According to r²SCAN, CuInSSe [C2/m] has an average In-site bond length (9 nearest neighbors) of 3.058 Å.